Calculated properties

Task: estimate the DFT-LDA result for a 2D sheet of ordered GeSe<sub>0.5</sub>Te<sub>0.5</sub> (remark: doubtful).
Answer: conduction band minimum below the vacuum level 3.80 eV